DFT results

crystal; space group; method; net spin moment [μ_B/atom]
Zr3O7; Pmmn; r2SCAN+rVV10; 0.00
orthorhombic SrLa₃Ni₂N₄; Amm2, no. 38; DFT (PBEsol); 0.00
orthorhombic Mg₇VO₈; Pmmm, no. 47; r2SCAN+U; 0.00
monoclinic Cu₂NiF₈; C2, no. 5; r2SCAN+U; 0.00
monoclinic ScVMoO₇; P2₁/c, no. 14; r2SCAN+rVV10; 0.00
orthorhombic Ca₂NiCoN₂; Pmmm, no. 47; DFT (PBEsol); 0.00
trigonal K₂Bi₃Sc₂TiOs₃O₁₈; P3, no. 143; HSE06 hybrid DFT; 0.00
rhombohedral Li₃CaCuTe₃; R3m, no. 160; r2SCAN+rVV10; 0.00
triclinic YIF₈; P1, no. 1; r2SCAN+rVV10; 0.00
orthorhombic Ba(BF₄)₂ (barium tetrafluoroborate); Fddd, no. 70; r2SCAN meta-GGA; 0.00
AgSn2Bi3; P3m1; r2SCAN+rVV10; 0.00
monoclinic Ag₃Al₁₁O₁₈; C2/m, no. 12; r2SCAN meta-GGA; 0.00